Simulation summary

Within DFT-HSE06, AlGeSe (space group R-3m) is found to have a calculated band gap of 1.38 eV.

Ti3Pt4Bi4 (space group I-42m) was studied in DFT-r2SCAN, where its nearest neighbours (Ti–Pt) equals 2.60 Å and its nearest neighbours (Pt–Bi) equals 2.71 Å.

ScSn (space group I41/amd) was studied in DFT-r2SCAN, where its mean interband ε2 from 800 to 2500 nm equals 24.

Within r2SCAN+rVV10, RbLaZnTe3 (space group Cmcm) is found to have a nearest neighbours (Zn–Te) of 2.64 Å, a nearest neighbours (La–Te) of 3.20 Å and a nearest neighbours (Rb–Te) of 3.66 Å.

AgBiBr6Tl (space group P-31c) was studied in r2SCAN+rVV10, where its mean Bader basin volume (Tl) equals 26.9 Å³, its mean Bader basin volume (Ag) equals 18.7 Å³, its mean Bader basin volume (Bi) equals 22.0 Å³ and its mean Bader basin volume (Br) equals 37.2 Å³.

Within r2SCAN+U, CsV4Se8O24Cl (space group I4) is found to have a density of 3.89 g/cm³.

GeVO4 (space group I41md) was studied in r2SCAN+U, where its volume equals 9.6 Å³/atom.

Within r2SCAN+rVV10 shifted to the HSE06 gap, Cl6Cu2InK (space group R-3) is found to have a refractive index at 589 nm (across c) of 1.94 and a refractive index at 589 nm (along c) of 1.74.

Li2MnO6W (space group R3) was studied in r2SCAN+U, where its electron effective mass equals 0.71 m_e.

Within r2SCAN+U+rVV10, K3TlMn2Br8 (space group P-3m1) is found to have a volume of 36.9 Å³/atom.

fluorite-type terbium dihydride was studied in DFT-r2SCAN, where its mean Bader basin volume (Tb) equals 17.6 Å³ and its mean Bader basin volume (H) equals 9.0 Å³.

Within r2SCAN+U, Fe2IrO9Sr3 (space group P-3m1) is found to have a bulk modulus of 157 GPa.

NiPd9In2 (space group P4/mmm) was studied in DFT-r2SCAN (remark: metallic, and in good metals electrons carry most of the heat), where its bulk over shear modulus equals 3.64, its longitudinal sound speed equals 4.52 km/s, its transverse sound speed equals 2.03 km/s, its mean sound speed equals 2.29 km/s, its Debye temperature equals 274 K and its minimum lattice thermal conductivity equals 0.77 W/(m K).

I4LiO12Sc (space group P-1) was studied in r2SCAN+rVV10, where its hole mass (at 5° from [111]) equals 2.0 m_e, its hole mass (at 25° from [1−10]) equals 3.1 m_e and its hole mass (at 15° from [11−1]) equals 7.8 m_e.

C12H8Hg2I4N6 (space group P-1) was studied in r2SCAN+rVV10, where its gap slope with pressure equals -70.0 meV/GPa, its calculated gap slope with log volume equals 0.79 eV, its calculated least direct gap slope with log volume equals 0.86 eV and its hydrostatic bulk modulus equals 11.2 GPa.

CaAl2Sn2 (space group P-3m1) was studied in DFT-r2SCAN, where its field gradient Vzz (Ca) equals 0.23 ×10²¹ V/m², its field gradient's asymmetry (Ca) equals 0.00, its quadrupole coupling size (Ca) equals 0.229 MHz, its highest NQR line (Ca) equals 0.049 MHz, its field gradient Vzz (Al) equals 0.24 ×10²¹ V/m² and its field gradient's asymmetry (Al) equals 0.00.